We ran mBJ on 15R-ZnS (R3m) and found that its directional harmonic mean hole mass ⟨1/mh*⟩⁻¹ is 0.592 mₑ. As measured, ZnS (phase not stated) has a hole mass of 0.58 m_e (300 K, zincblende and wurtzite not distinguished).

When SrCaHf₂O₆ (P4/mmm) is calculated with PBE+U (remark: doubtful), the directional harmonic mean hole mass ⟨1/mh*⟩⁻¹ is 1.242 mₑ.

When CsNbWO₆ (Imma) ((100)-plane biaxial strain: +4.5%) is calculated with DFT-LDA, the directional harmonic mean hole mass ⟨1/mh*⟩⁻¹ is 1.699 mₑ.

When GeC₇ (P4̄3m) is calculated with GGA-PBEsol, the directional harmonic mean hole mass ⟨1/mh*⟩⁻¹ is 0.351 mₑ.

When HfZrN2O (Cm) (+4.5% biaxial strain in the (010) plane) is calculated with r²SCAN, the directional harmonic mean hole mass ⟨1/mh*⟩⁻¹ is 1.246 mₑ, the strain energy is 65.97 meV/atom and the ⟨σ∥⟩ (tension positive) is 18.54 GPa.

We ran GLLB-SC on BiScAl₂O₆ (I4̄2m) and found that its directional harmonic mean hole mass ⟨1/mh*⟩⁻¹ is 1.036 mₑ.

When CdZn3Se4 (P-43m) (-0.8% biaxial strain in the (001) plane) is calculated with GGA-PBEsol, the directional harmonic mean hole mass ⟨1/mh*⟩⁻¹ is 0.204 mₑ, the strain energy is 0.732 meV/atom and the ⟨σ∥⟩ (tension positive) is -0.554 GPa.

We ran r²SCAN on PbTiO₃ (PTO) (Amm2) and found that its directional harmonic mean hole mass ⟨1/mh*⟩⁻¹ is 0.495 mₑ.